Simulation summary

1. Au₂Co₂Se₅ [P2/m, monoclinic]: r2SCAN+rVV10 volume 20 Å³/atom
2. SnFe₇ [Im3̄m, cubic]: DFT-r2SCAN density 8.25 g/cm³, energy above competing phases 73 meV/atom, cohesive energy 4.42 eV/atom, states at Fermi level 0.47 per eV per atom
3. Sn₃Ba₃N₄ [P1, triclinic]: DFT-r2SCAN largest atomic moment 0.22 μB, magnetisation 0.00 T, size of the spin polarisation at Fermi level 0.00 %, lead of parallel spins over the best other order -28 meV per magnetic atom
4. TiP₂Se₆ [Fdd2, orthorhombic]: QSGW with the vertex band gap by QSGW with the vertex 2.01 eV, least direct gap by QSGW with the vertex 2.04 eV